Calculated properties

| formula | symmetry | case | theory | result |
|---|---|---|---|---|
| Ga$_4$NiMg | #63 | - | r²SCAN | magnetization M 0.00 Bohr magnetons per atom |
| Al$_8$Ga$_7$Ag$_{16}$AsS$_{32}$ | #82 | - | r2SCANh | ΔH$_f$ -0.76 eV/atom |
| Ca$_3$BN$_3$ | #123 | - | r2SCAN+rVV10 | K$_0$ 90 GPa |
| NiW | #11 | (011)-oriented surface, no spin | r²SCAN | work function 5.03 eV |
| Nb7Ru6B8 | P6/m | (10-10) surface | r²SCAN | work function 4.16 eV |
| ordered Mg$_{0.25}$Cd$_{0.75}$O | #215 | Co$_{\mathrm{i}}$ | the study of a defect (r2SCAN, against HSE06's band edges) | defect formation energy for a midgap Fermi level, minimized over the allowed atomic chemical potentials -0.66 eV; ΔE$_f$ of the interstitial (E$_F$ at mid-gap, μ of the pure element) -0.66 eV |
| Li4Cr3Ti3V2O16 | P1 | - | r²SCAN | max. atomic moment 2.35 μ_B; magnetization 0.00 T; min(E$_{non}$-FM) − E$_{FM}$ -25 meV per magnetic atom |
| Zr3Mo8SiO32 | C2 | - | DD-r2SCANH with spin-orbit coupling | calculated bandgap energy 4.81 eV |